Computed values

1. gas-phase addition Mo((CH3)3CN)2Cl2 + Si2H6 → Mo(SiH3NC(CH3)3)((CH3)3CN)(SiH3)Cl2: ωB97X-D3(BJ) net charge on the Mo atom in reactant 1 by Hirshfeld partitioning 0.70 e, length of the reacting Si–Si bond in the second reactant 2.33 Å, Mayer bond order of the reactive silicon–silicon bond in reactant 2 0.95, partial atomic charge (Hirshfeld) on the reacting silicon of the second reactant 0.2 e